C<sub>6</sub>H<sub>12</sub>CuN<sub>2</sub>O<sub>4</sub> [P2<sub>1</sub>/c] was studied in r2SCAN+rVV10, where its minimum N–H interatomic distance equals 1.03 Å, its minimum H–C interatomic distance equals 1.09 Å, its minimum C–O interatomic distance equals 1.24 Å and its minimum Cu–O interatomic distance equals 1.97 Å. Within DFT-r2SCAN, Mg3HfPt12 [P4/mmm] is found to have a maximum ρλ over the transport axes of 15.6 ×10⁻¹⁶ Ω m². Bi<sub>3</sub>PdSr<sub>2</sub> [Pmm2] was studied in r2SCAN+rVV10, where its D(E<sub>F</sub>) equals 0.29 per eV per atom. Ga<sub>2</sub>Pt<sub>2</sub>MgY [P-3m1] was studied in DFT-r2SCAN, where its real part of the dielectric constant at a wavelength of 633 nm equals -7.1 and its imaginary part of the dielectric function at 633 nm equals 8.9.